Formula; Symmetry; System; Theory; Remark; Result
trigonal Co2 Ni1 Si6; P3̄m1, #164; -; HSE; -; density of states within about 0.2 eV of the Fermi energy 0.172 states/eV per atom
orthorhombic Mo3 Nb2 Ti1; Cmm2, #35; -; DFT-LDA; -; density of states within about 0.2 eV of the Fermi energy 1.023 states/eV per atom
Sn3Si2; Imm2; +1% uniaxial strain along [010], other dimensions held; rMS-RPBEl; -; density of states within about 0.2 eV of the Fermi energy 0.034 states/eV per atom
trigonal Cd2 S1 Se2 Zn1; P3m1, #156; -; GGA-PBEsol; -; density of states within about 0.2 eV of the Fermi energy 0.264 states/eV per atom
tetragonal Sc2 Te1; I4/mmm, #139; -; rMS-RPBEl; -; density of states within about 0.2 eV of the Fermi energy 0.940 states/eV per atom
trigonal Ba1 Mg1 Pd2 Zn2; P3̄m1, #164; -; DFT-LDA; -; density of states within about 0.2 eV of the Fermi energy 0.412 states/eV per atom
hexagonal Ca1 Sn1 Zn1; P6₃/mmc, #194; -; r2SCAN+SOC; -; density of states within about 0.2 eV of the Fermi energy 0.160 states/eV per atom
Ge3C; P3m1; -0.8% biaxial strain in the (10-10) plane; r²SCAN; -; "density of states within about 0.2 eV of the Fermi energy 0.137 states/eV per atom; intraband plasma frequency ωp (isotropic average) 2.316 eV; direction-averaged resistivity scaling figure of merit (ρ0λ) 49.95 10⁻¹⁶ Ω m²; E(ε) − E(0) 1.602 meV atom⁻¹; ⟨σ∥⟩ (tension positive) -1.895 GPa; mean magnitude of the group velocity on the Fermi surface 4.040 10⁵ m/s"
tetragonal Cr1 Li8; I4/mmm, #139; -; GGA-PBEsol; -; "density of states within about 0.2 eV of the Fermi energy 0.423 states/eV per atom; spin polarisation in the vicinity of the Fermi level -11.75 %; Voigt–Reuss–Hill shear modulus 7.95 GPa; Hill-averaged Young's modulus 20.60 GPa; elastic tensor component C11 33.71 GPa; elastic tensor component C12 2.43 GPa"
tetragonal Ag1 Al2 Y1 Zn1; I4mm, #107; -; HSE12s; -; density of states within about 0.2 eV of the Fermi energy 0.364 states/eV per atom
Hf3ZrC4; Pmmm; on the lattice of Hf3TaC4; DFT-LDA; -; density of states within about 0.2 eV of the Fermi energy 0.134 states/eV per atom
Ta2NbWCu2; Cmmm; on the lattice of Ta2NbWRu2; GGA-PBEsol; -; "density of states within about 0.2 eV of the Fermi energy 0.627 states/eV per atom; intraband plasma frequency ωp (isotropic average) 3.931 eV; direction-averaged resistivity scaling figure of merit (ρ0λ) 13.24 10⁻¹⁶ Ω m²"
CdI2-type GeTe₂; -; -; rVV10; -; "density of states within about 0.2 eV of the Fermi energy 0.666 states/eV per atom; mean magnitude of the group velocity on the Fermi surface 9.540 10⁵ m/s"
hexagonal Ga6 Sc1 Zr2; P6/mmm, #191; -; GGA-PBEsol; -; "density of states within about 0.2 eV of the Fermi energy 0.379 states/eV per atom; Voigt–Reuss–Hill shear modulus 61.32 GPa; Hill-averaged Young's modulus 154.2 GPa; elastic tensor component C11 220.0 GPa; elastic tensor component C12 73.79 GPa; elastic tensor component C13 80.74 GPa"
hexagonal N2 S1 Sc4 Sn1; P6̄m2, #187; -; HSEsol; -; density of states within about 0.2 eV of the Fermi energy 0.269 states/eV per atom
tetragonal Bi1 In1; P4/nmm, #129; ε_biax = +0.8% in the (001) plane; GGA-PBEsol; doubtful; density of states within about 0.2 eV of the Fermi energy 0.293 states/eV per atom
MgSn4Se5; R-3m; -0.5% biaxial strain in the (0001) plane; GGA-PBEsol; -; "density of states within about 0.2 eV of the Fermi energy 0.046 states/eV per atom; E(ε) − E(0) 0.340 meV atom⁻¹; ⟨σ∥⟩ (tension positive) -0.377 GPa"
A15 W; -; -0.5% [110] uniaxial strain; GGA-PBEsol; -; "density of states within about 0.2 eV of the Fermi energy 0.308 states/eV per atom; E(ε) − E(0) 0.409 meV atom⁻¹; σ_uniaxial (tensile > 0) -1.646 GPa"
tetragonal ordered Sn₀.₅Ge₃.₅C; I4̄m2, #119; ε_biax = +2% in the (100) plane; GGA-PBEsol; doubtful; density of states within about 0.2 eV of the Fermi energy 0.295 states/eV per atom
tetragonal Rh5 Zn1; P4/mmm, #123; ε_biax = +2.4% in the (001) plane; DFT-LDA; -; "density of states within about 0.2 eV of the Fermi energy 1.278 states/eV per atom; E(ε) − E(0) 15.64 meV atom⁻¹; ⟨σ∥⟩ (tension positive) 7.176 GPa"
rhombohedral Ge4 Ni2 Pt1; R3̄m, #166; -; BEEF-vdW; -; density of states within about 0.2 eV of the Fermi energy 0.383 states/eV per atom
orthorhombic B4 Cr1; Immm, #71; -0.8% [100] uniaxial strain; AM05; -; density of states within about 0.2 eV of the Fermi energy 0.098 states/eV per atom
PbPdPt2O6; Cmmm; -; GGA-PBEsol; -; "density of states within about 0.2 eV of the Fermi energy 0.441 states/eV per atom; Voigt–Reuss–Hill shear modulus 54.81 GPa; Hill-averaged Young's modulus 150.3 GPa; νH 0.371; aggregate compressional wave velocity VP 4.990 km s⁻¹; polycrystalline shear wave velocity 2.258 km s⁻¹"
rhombohedral Ca1 Cu4 P2; R3̄m, #166; ε_biax = -0.5% in the (0001) plane; DFT-LDA; -; density of states within about 0.2 eV of the Fermi energy 0.208 states/eV per atom
cubic Ni2 Si1; Fm3̄m, #225; -; LAK; -; "density of states within about 0.2 eV of the Fermi energy 0.689 states/eV per atom; mean magnitude of the group velocity on the Fermi surface 4.187 10⁵ m/s"
tetragonal Al1 Ba1 Ga3; I4mm, #107; -; HISS; -; density of states within about 0.2 eV of the Fermi energy 0.215 states/eV per atom
orthorhombic In1 Rh2 Y2; Immm, #71; -; r2SCAN+rVV10; -; density of states within about 0.2 eV of the Fermi energy 0.576 states/eV per atom
orthorhombic Cu1 Mo3 Ti4; Pmmm, #47; -; BEEF-vdW; -; density of states within about 0.2 eV of the Fermi energy 1.122 states/eV per atom
hexagonal Au1 C2 S1 Ta4; P6̄m2, #187; -; OFR2; -; density of states within about 0.2 eV of the Fermi energy 0.327 states/eV per atom
orthorhombic In1 Pd1 Sb1; Fmmm, #69; -; SG4; -; density of states within about 0.2 eV of the Fermi energy 0.358 states/eV per atom
tetragonal Co1 Ni1 Si2 Zr1; I4̄m2, #119; -; r²SCAN; -; "density of states within about 0.2 eV of the Fermi energy 0.388 states/eV per atom; spin polarisation in the vicinity of the Fermi level 7.77 %; max. atomic spin moment ms 0.984 Bohr magnetons"
tetragonal Rh1 Ti2; I4/mmm, #139; +1% biaxial (100) strain at constant perpendicular cell length; r²SCAN; -; "density of states within about 0.2 eV of the Fermi energy 0.453 states/eV per atom; mean magnitude of the group velocity on the Fermi surface 4.163 10⁵ m/s; E(ε) − E(0) 3.769 meV atom⁻¹; ⟨σ∥⟩ (tension positive) 3.824 GPa"